{"compound": "BiPbFr", "space_group": "Imm2", "method": "HSE06 hybrid DFT", "mean atomic volume [A^3/atom]": 47.3}
{"compound": "AlZr3C2 MAX phase", "system": "substitutional yttrium on the zirconium site (6-fold site), 1 in 18", "method": "DFT-LDA", "density of electronic states g(E) within roughly 0.4 eV on either side of the Fermi level [states/eV per atom]": 0.344}
{"compound": "NbW2S5Te", "system": "sheet", "method": "r2SCAN meta-GGA", "density of electronic states g(E) within roughly 0.4 eV on either side of the Fermi level [states/eV per atom]": 0.373}
{"compound": "Al2Rh3Fe", "space_group": "P4/mmm", "method": "HSE06 hybrid DFT", "density of electronic states g(E) within roughly 0.4 eV on either side of the Fermi level [states/eV per atom]": 0.264, "spin polarization near the Fermi level [%]": -33.53, "largest single-site spin moment (m_max) [Bohr magnetons]": 3.716}